Simulation summary

At the CHGNet 0.3.0 (machine-learned potential) level, WHfSi2O8 [Pm] shows a wavenumber of the lowest-lying optical phonon at the Brillouin zone centre (negative if imaginary) of 81.46 cm⁻¹.
According to PET-OMAD-S (machine-learned potential), rhombohedral ordered In0.5Al0.5Sb0.25As0.75 [R3m] has a second-order elastic constant C44 of 24.08 GPa, a Poisson's ratio νH in the Hill approximation of 0.280, a HV (empirical estimate) of 4.202 GPa, a longitudinal sound speed in the polycrystalline material of 4.342 km/s, a speed of sound (shear waves, polycrystal) of 2.401 km/s and a ΘD (elastic) of 265.1 K.
At the DFT-PBE level, monoclinic tungsten molybdenum silicide (W2MoSi6) [C2/m] shows a lattice parameter a of 8.506 angstrom, a unit-cell edge length b of 3.225 angstrom, a c of 9.678 angstrom, a ρ_calc of 8.547 g/cm³, a mean nearest-neighbor separation of 2.610 angstrom and a β (conventional cell) of 112.3 degrees.
At the DFT-PBE level, La2FeCo17Ge8 [Fmmm] shows a lattice parameter a of 11.13 angstrom, a unit-cell edge length b of 11.28 angstrom and a c of 11.89 angstrom.
At the GFN1-xTB (tight binding) level, monoclinic ordered In0.5Ga0.25Al0.25N [Cm] shows a cell volume per atom of 14.8 A^3/atom.
According to DFT-PBEsol, tetragonal InSbO4 (indium antimonate) [P-4m2] has a calculated energy gap of 0.00 eV.
According to DFT-PBE, orthorhombic lutetium niobium oxide (Lu3NbO7) [Cmmm] has a formation energy of -3.24 eV per atom.
According to vdW-DF-cx, cubic HfTa2 intermetallic [Fd-3m] has a density of electronic states g(E) within roughly 0.2 eV on either side of the Fermi level of 2.109 states/eV per atom.